First-principles data

amorphous InGaZnO4 (a-InGaZnO4), O atom (bonded to 2 In and 2 Ga; 3.22 Å from the defect) at interstitial H (charge -1; as H on metal; nearest metals Ga at 1.6 Å, In at 2.5 Å, In at 2.8 Å, In at 3.1 Å and Ga at 3.2 Å)
functional: r2SCAN meta-GGA
remark: such values missed their lab check; a learned potential made the glass; usually not the lowest form at this charge
¹⁷O NMR quadrupolar coupling parameter C_Q: 3.74 MHz
quadrupole asymmetry parameter η: 0.77

amorphous In-Ga-Zn oxide (In:Ga:Zn = 5:1:6), O atom (bonded to 2 In, 1 Ga and 1 Zn; 2.63 Å from the defect) at an O vacancy holding one H (charge -1; as H on metal; the missing O was bonded to 3 In; nearest metals In at 1.9 Å, In at 2.2 Å, In at 2.4 Å, In at 2.5 Å and Ga at 3.6 Å)
functional: HSE06 on r²SCAN geometries
remark: such values missed their lab check; a learned potential made the glass; it may ionize in a larger cell; metals trap two of the electrons, and in HSE06 such forms are almost never as stable as charge +1; includes a lasting rearrangement of the glass
¹⁷O NMR quadrupolar coupling parameter C_Q: 1.84 MHz

a-Ga-Zn-O (cation ratio Ga:Zn = 5:1), O atom (bonded to 3 Ga; 2.40 Å from the defect) at an O vacancy holding two H (charge 0; as two H on metals; the missing O was bonded to 3 Ga; nearest metals Ga at 1.6 Å, Ga at 2.0 Å, Ga at 2.1 Å, Ga at 3.5 Å and Ga at 3.5 Å)
functional: r2SCAN meta-GGA
remark: such values missed their lab check; a learned potential made the glass
¹⁷O NMR quadrupolar coupling parameter C_Q: 3.63 MHz
quadrupole asymmetry parameter η: 0.30

amorphous In-Ga-Zn oxide (In:Ga:Zn = 1:1:4), O atom (bonded to 4 Zn; 2.92 Å from the defect) at interstitial H (charge +1; as a hydroxyl; nearest metals Zn at 2.3 Å, Zn at 2.4 Å, Zn at 2.4 Å, Zn at 2.6 Å and Zn at 2.7 Å)
functional: HSE06 on r²SCAN geometries
remark: such values missed their lab check; a learned potential made the glass; includes a lasting rearrangement of the glass
¹⁷O NMR quadrupolar coupling parameter C_Q: 3.20 MHz